First-principles data

## periclase (magnesium oxide), titanium-for-magnesium substitution next to an aluminum-for-magnesium substitution, Q = +1, S = 1, pseudo-C2v symmetry
r²SCAN on HSE06 geometries results
net spin on all the Al atoms: 0.01 electrons
net spin on all the Mg atoms: 0.07 electrons
net spin on all the O atoms: 0.28 electrons
net spin on all the Ti atoms: 1.65 electrons

## sapphire (alumina), interstitial hydrogen atom next to an yttrium-for-aluminum substitution, q = 0, S = 1/2, approximately C1 symmetry
PBEsol on HSE06 geometries results
remark: this charge is never the stable one
net spin on all the Al atoms: 0.03 electrons
net spin on all the H atoms: 0.61 electrons
net spin on all the O atoms: 0.36 electrons
net spin on all the Y atoms: 0.00 electrons